DFT results

r2SCAN+rVV10 run on clean Ir(111), band of the symmetric N-C stretch of CH3 bonded to N (4 modes per cell) at the reacting site after the step Hf(NMe2)4 → Hf(NMe2)3* + NMe2*, in-plane cell area of 1.0 nm² (remark: not checked against measurements; the product may have lower forms) finished: IR intensity per cell with the field normal to the surface = 50 km/mol
r2SCAN+rVV10 run on (2×1) Si(001) with H termination everywhere else, band of the antisymmetric deformation of CH3 bonded to Ge (2 modes per cell) at the reacting site after the step SiH3CH3(g) → SiH3* + CH3* (at the two atoms of one dimer (bare Ge and bare Ge)), in-plane cell area of 2.4 nm² (remark: not checked against measurements; the product may have lower forms) finished: IR intensity per cell with the field normal to the surface = 0.8 km/mol
PBEsol run on α-cristobalite SiO2(101) slab bearing 4.9 single silanols (≡Si-OH) per square nanometer of surface, band of the Al-O stretch of O bonded to Al and Hf (mixed with the Hf-O stretch of OH bonded to Hf; one mode per cell) at the reacting site after the step Hf-O-H* + AlMe3 → Hf-O-AlMe2* + CH4 (earlier: HfCl4 binds at O-H and loses Cl as HCl, then H2O replaces the grafted group's Cl with OH, releasing HCl (three times)), in-plane cell area of 1.6 nm² (remark: not checked against measurements; the product may have lower forms; less sure, as it couples to atoms that were held; rough, from few k-points) finished: in-plane IR intensity per cell (x + y) = 220 km/mol
r2SCAN+rVV10 run on clean Rh(111), band of the Rh-Si stretch of Si bonded to three C and Rh (mixed with the skeletal bend at Si bonded to three C and Rh; one mode per cell) at the reacting site after the step SiMe3(NMe2) → SiMe3* + NMe2*, in-plane cell area of 1.0 nm² (remark: not checked against measurements; the product may have lower forms) finished: IR intensity per cell with the field normal to the surface = 3.9 km/mol